DFT results

compound	symmetry	system	functional	result
Au₇MgBa₁₂	R3̄	(41̄3̄2) surface plane	r2SCAN	E_vac − EF 2.40 eV
LaP7	P21/c	Ga on P's site	the study of a defect (r2SCAN, against HSE06's band edges)	formation energy of the defect with the Fermi level at mid-gap, under growth conditions that favour it 1.76 eV